Simulation summary

SevenNet-l3i5 (machine-learned potential) predicts that hexagonal TiW2AlC2 (P63/mmc, No. 194) (-1.5% biaxial strain in the (0001) plane) has a volume per atom of 12.3 A^3/atom.